Calculated properties

Formula & Symmetry & Case & Method & Result \\
\hline
B$_6$Hf$_2$Nb & P6/mmm, No. 191 & - & OFR2 & DOS within ~0.4 eV of E$_F$ 0.217 states/eV per atom \\
Ru$_4$Sc$_3$V & P4/mmm, No. 123 & - & PBEsol & DOS within ~0.4 eV of E$_F$ 0.628 states/eV per atom \\
Zr8C3N4 & C2/m & neutral N interstitial, 30-atom cell & PBEsol & DOS within ~0.4 eV of E$_F$ 0.277 states/eV per atom \\
Ag$_6$Al$_6$LaY$_2$ & Fmmm, No. 69 & - & r²SCAN & DOS within ~0.4 eV of E$_F$ 0.475 states/eV per atom; formation energy referenced to the I4/mmm phases of YAg$_2$Al$_2$ and LaAg$_2$Al$_2$ 0.404 meV/atom \\
BaCa$_2$Mg$_2$Sn$_2$ & R$\bar{3}$m, No. 166 & point defect Ag$_\text{Mg}$, substitution level 1/8 & r2SCAN+rVV10+SOC & DOS within ~0.4 eV of E$_F$ 0.188 states/eV per atom \\
Ag$_5$Au$_3$PdSn$_3$ & P3m1, No. 156 & point defect v$_\text{Pd}^{×}$, 48 atoms per supercell & r2SCAN+SOC & DOS within ~0.4 eV of E$_F$ 0.331 states/eV per atom \\
Ba$_2$GeTe$_5$ & Cm, No. 8 & point defect v$_\text{Ba}^{×}$, 32 atoms per supercell & HSE06 & DOS within ~0.4 eV of E$_F$ 0.271 states/eV per atom \\
A15 IrMo$_3$ & - & point defect Pt$_\text{Ir}$, substitution level 1/8 & LDA & DOS within ~0.4 eV of E$_F$ 1.095 states/eV per atom \\
GaInSb$_2$ & R3m, No. 160 & point defect Pb$_\text{In}$ (site 2 of 2), substitution level 1/8 & PBEsol & DOS within ~0.4 eV of E$_F$ 0.138 states/eV per atom \\
Al$_2$C$_2$CrTi$_3$ & P3m1, No. 156 & - & HSEsol & DOS within ~0.4 eV of E$_F$ 0.310 states/eV per atom \\
NiTi & Pnma, No. 62 & point defect Nb$_\text{Ti}$, substitution level 1/16 & PBEsol & DOS within ~0.4 eV of E$_F$ 0.989 states/eV per atom \\
CNbV & C2/m, No. 12 & point defect Nb$_\text{V}^{×}$, 36 atoms per supercell & r²SCAN & DOS within ~0.4 eV of E$_F$ 0.514 states/eV per atom \\
δ-Al$_3$Ni$_2$ & - & - & HSE06 & DOS within ~0.4 eV of E$_F$ 0.219 states/eV per atom \\
NbRhCoGa & I-4m2 & Sn substituting for Ga, 20% Sn & r²SCAN & DOS within ~0.4 eV of E$_F$ 0.602 states/eV per atom \\
Fe$_3$Mn$_2$Ni$_3$ & P4mm, No. 99 & - & r2SCAN+rVV10 & DOS within ~0.4 eV of E$_F$ 0.625 states/eV per atom; DOS spin polarization near E$_F$ -48.56 %; maximum local spin moment 3.641 μ_B \\
N$_2$TiZr & P$\bar{3}$m1, No. 164 & point defect Ti$_\text{Zr}^{×}$, 32 atoms per supercell & r²SCAN & DOS within ~0.4 eV of E$_F$ 0.347 states/eV per atom \\